Computed values

r2SCAN ΔSCF gives the point defect N_S in 2H-WS2 (2H polytype, at the measured lattice, charge -1, atom: W with 1 N at 2.03 Å and 5 S at 2.41 to 2.42 Å, 2.0 Å from the defect) (remark: such values missed their lab check, which had only other elements) a W 4f binding energy shift with respect to the pristine bulk of -0.43 eV, an initial-state contribution to the W 4f core-level shift relative to the perfect crystal of -0.47 eV and a final-state relaxation contribution to the W 4f BE shift from the perfect-lattice value of 0.04 eV.
PBEsol ΔSCF on r2SCAN geometries gives a W atom (bonded to 1 O at 1.85 Å and 7 W at 2.62 to 3.23 Å; 3.1 Å from the defect's centre; in the electrode's outer plane that the polarization points away from) at F on O's site (1.9 Å into the orthorhombic Hf0.5Zr0.5O2 from the electrode's outer plane that the polarization points away from) in a stack of orthorhombic Hf0.5Zr0.5O2 MIM structure (W(001) electrodes, O excess of 6.0 atoms/nm²) (remark: atoms' shifts narrowly missed their lab check; one small model of the interface; the stack has a lower, rebuilt form) a W 4f BE shift vs. the same atom without the defect of -0.24 eV, a ΔEB^initial(W 4f) vs. the same atom without the defect of -0.23 eV and a ΔEB^final(W 4f), screening term only, vs. the same atom without the defect of -0.01 eV.
HSE06 ΔSCF on r2SCAN geometries gives P on Se's site in 2H-WSe2 (space group P63/mmc) (2H polytype, at the measured lattice, charge -1, atom: W with 1 P at 2.44 Å and 5 Se at 2.52 to 2.54 Å, 2.4 Å from the defect) (remark: such values missed their lab check, which had only other elements) a W 4f binding energy shift with respect to the pristine bulk of -0.61 eV.
HSE06 ΔSCF on r2SCAN geometries predicts that a nearest-neighbor W_In–V_Zn pair in InGaZnO4 (space group P2/m, monoclinic) (Ga and Zn ordered in rows, charge +1, on the In site with 6 O at 2.17 to 2.23 Å, atom: W with 7 O at 1.82 to 2.39 Å, part of the defect) (remark: such values missed their lab check, which had only other elements) has a ΔEB(W 4f) relative to W_Ga (q = +3) of -0.87 eV.